Calculated properties

MgZn3O4 [Cm] by r²SCAN => volume per atom 11.9 Å³ per atom
Ag$_2$PdH$_2$ [I4/mmm, tetragonal] by r²SCAN => theoretical density 9.283 g/cm³, avg. NN distance r$_{NN}$ 1.804 Å, average distance from Ag to the nearest atom 1.982 Å
As$_2$Sb$_2$S$_3$Te$_3$ [C2/m, monoclinic], (010) slab, t$_{film}$ = 8.0 Å by GGA-PBE => electron affinity χ 3.83 eV
GaAl$_2$PAs$_2$ [P3m1, trigonal], neutral antisite arsenic on the aluminum sublattice (next to 3 As and 1 P), 24-atom supercell, referenced to the pure elements by GGA-PBE => energy of formation 2.29 eV
AlCl3 [C2/m] by rev-vdW-DF2 => computed lowest direct bandgap 5.102 eV
TiTa [Cmmm], (010) surface, 13.7 Å film by RPBE => computed band gap 0.00 eV
HfZrSn$_2$S$_4$Se$_4$ [P3m1, trigonal], neutral selenium-site vacancy (site 3 of 4), supercell size: 36 atoms by rev-vdW-DF2 => mean radial displacement of the defect's first coordination shell (positive outward) 0.015 Å, displacement d$_{max}$ of the most displaced host atom 0.590 Å
InGaAs$_2$ [Cm, monoclinic] by GGA-PBEsol => volume per atom 25.4 Å³ per atom
GeSb$_2$Te$_4$ [R$\bar{3}$m, rhombohedral], substitutional tin on the antimony site, 1 of 8 replaced by GGA-PBEsol => near-Fermi-level density of states (DOS, window half-width ≈ 0.4 eV) 0.415 states/eV per atom
InGaO3 [R-3], (0001) surface, 19.1 Å film by GGA-PBEsol => electron affinity χ 4.75 eV
Ti$_2$AlN [P6$_3$/mmc, hexagonal], neutral antisite aluminum on the titanium sublattice, supercell size: 32 atoms by r²SCAN => near-Fermi-level density of states (DOS, window half-width ≈ 0.4 eV) 0.418 states/eV per atom
PbBr$_2$, two-dimensional crystal by WC => ionization potential (IP) 6.96 eV
Zr$_4$CN$_3$ [C2/m, monoclinic], (010) slab, t$_{film}$ = 6.4 Å by GGA-PBEsol => specific surface energy 2.88 J m⁻²
TaNbN$_2$ [Imm2, orthorhombic], (100) slab, t$_{film}$ = 5.9 Å by GGA-PBEsol => near-Fermi-level density of states (DOS, window half-width ≈ 0.2 eV) 0.619 states/eV per atom
cubic Ag2O [Pn-3m], (111) surface, 11.1 Å film by GGA-PBE => electron affinity χ 4.73 eV
chalcopyrite AgInSe$_2$, (110) slab, t$_{film}$ = 8.8 Å by PBEsol+D3(BJ) (remark: doubtful: it includes the strain energy of another functional's geometry) => specific surface energy 0.55 J m⁻²
CrSi2 [I4/mmm], Re substituting for Cr, 1 in 9 by r²SCAN (remark: doubtful: it includes the strain energy of another functional's geometry) => energy of substitution -0.07 eV
ZrSn$_3$Se$_8$ [P$\bar{3}$m1, trigonal], two-dimensional crystal, 2-layer by PET-OMat-S+D3(BJ) (machine-learned potential) => cleavage energy E$_{cl}$ 0.39 J m⁻²
TiNb$_2$Co$_9$ [Cmmm, orthorhombic] by PET-OMat-S (machine-learned potential) => bulk modulus K 203 GPa
Zn$_2$GaAl$_3$O$_8$ [P1, triclinic], neutral antisite gallium on the aluminum sublattice (site 1 of 3), supercell size: 28 atoms by HSE06@PBE => computed widest DOS gap near the Fermi level E$_F$ 4.141 eV, computed highest occupied to lowest unoccupied eigenvalue gap 4.141 eV
In$_2$SeS [P$\bar{3}$m1, trigonal], two-dimensional crystal, 1 monolayer by PET-OMat-S+D3(BJ) (machine-learned potential) => cleavage energy E$_{cl}$ 0.31 J m⁻²
Hg$_3$Zn$_2$SeTe$_4$ [Cm, monoclinic] by PET-OMat-S+D3(BJ) (machine-learned potential) (remark: without LO-TO splitting) => highest-frequency Γ mode without LO–TO splitting 186 cm-1
GaAlO3 [R3c], (11-20) surface, 9.8 Å film by PBE+D3(BJ) => ionization potential (IP) 7.17 eV
ZrTiS$_2$ [P4mm, tetragonal], (110) slab, t$_{film}$ = 9.8 Å by GGA-PBEsol => specific surface energy 0.65 J m⁻²